Calculated properties

According to r2SCAN+U, orthorhombic FeCm3O6 in Cmc2_1, #36 has an avg. Bader vol. (Fe) of 10.2 Å³, an average Bader volume of Cm of 17.2 Å³ and an avg. Bader vol. (O) of 14.0 Å³.

According to r2SCAN+rVV10, Cs2AgI in Cmcm has an avg. Bader vol. (Cs) of 44.0 Å³, an avg. Bader vol. (Ag) of 45.6 Å³ and an avg. Bader vol. (I) of 61.9 Å³.

At the DFT-r2SCAN level, KCoMnS3 in P21/m shows an avg. Bader vol. (K) of 20.8 Å³, an avg. Bader vol. (Co) of 11.8 Å³, an avg. Bader vol. (Mn) of 11.0 Å³ and an avg. Bader vol. (S) of 28.7 Å³.

At the r2SCAN+rVV10 level, Mo3Te2Se7Br10 in P-1 shows an avg. Bader vol. (Mo) of 13.2 Å³, an avg. Bader vol. (Te) of 23.8 Å³, an avg. Bader vol. (Se) of 28.4 Å³ and an avg. Bader vol. (Br) of 36.9 Å³.

According to r2SCAN+rVV10, monoclinic Tl2TeI4Cl2 in C2/m, #12 has an avg. Bader vol. (Tl) of 33.5 Å³, an avg. Bader vol. (Te) of 20.5 Å³, an avg. Bader vol. (I) of 43.4 Å³ and an avg. Bader vol. (Cl) of 30.0 Å³.

According to DFT-r2SCAN, scheelite-type calcium chromate has an avg. Bader vol. (Ca) of 11.8 Å³, an avg. Bader vol. (Cr) of 6.6 Å³ and an avg. Bader vol. (O) of 13.9 Å³.

According to DFT-r2SCAN, cubic ordered BaTa0.5Nb0.5O3 in Fm-3m, #225 has an avg. Bader vol. (Ba) of 21.3 Å³, an avg. Bader vol. (Ta) of 9.7 Å³, an avg. Bader vol. (Nb) of 10.4 Å³ and an avg. Bader vol. (O) of 12.5 Å³.

At the DFT-r2SCAN level, Ni3SnSe2S2 in C2 shows an avg. Bader vol. (Ni) of 13.6 Å³, an avg. Bader vol. (Sn) of 20.5 Å³, an avg. Bader vol. (Se) of 25.6 Å³ and an avg. Bader vol. (S) of 22.4 Å³.

At the DFT-r2SCAN level, orthorhombic Sr3Pd3Zn in Cmcm, #63 shows an avg. Bader vol. (Sr) of 20.9 Å³, an avg. Bader vol. (Pd) of 30.3 Å³ and an avg. Bader vol. (Zn) of 21.8 Å³.

According to DFT-r2SCAN, rhombohedral CaRh6Se8 in R-3, #148 has an avg. Bader vol. (Ca) of 14.2 Å³, an avg. Bader vol. (Rh) of 15.9 Å³ and an avg. Bader vol. (Se) of 23.4 Å³.

At the DFT-r2SCAN level, cubic TiCo2Cu in Fm-3m, #225 shows an avg. Bader vol. (Ti) of 9.4 Å³, an avg. Bader vol. (Co) of 13.4 Å³ and an avg. Bader vol. (Cu) of 12.4 Å³.

At the r2SCAN+rVV10 level, C14H20Br3IN2 in C2/c shows an avg. Bader vol. (C) of 10.3 Å³, an avg. Bader vol. (H) of 6.2 Å³, an avg. Bader vol. (N) of 13.8 Å³, an avg. Bader vol. (I) of 46.4 Å³ and an avg. Bader vol. (Br) of 40.4 Å³.